Computed values

Task: estimate the r2SCAN+D3(BJ) result for a C(Se) center in skippenite (Bi₂Se₂Te) (1/14 substitution).
Answer: substitution energy E_sub 5.57 eV

Task: estimate the HLE16 result for a neutral V(Nb) center in KSrNb₂O₆F [Immm, #71] (44-atom simulation cell).
Answer: cell spin magnetic moment 0.999 μ_B and largest on-site spin moment 0.338 μ_B

Task: estimate the rSCAN result for Pt substituting for Al (site 1 of 2) in D022 VAl3 [I4/mmm] (1 in 27).
Answer: D(E) averaged from about 0.4 eV below to about 0.4 eV above EF 0.431 states/eV per atom

Q: What does DFT-PBEsol give for a Te(V) center in tetragonal scheelite bismuth vanadium tetraoxide (1/4 substitution) (remark: doubtful)?
A: The cell spin magnetic moment is 0.333 μ_B and the largest on-site spin moment is 0.057 μ_B.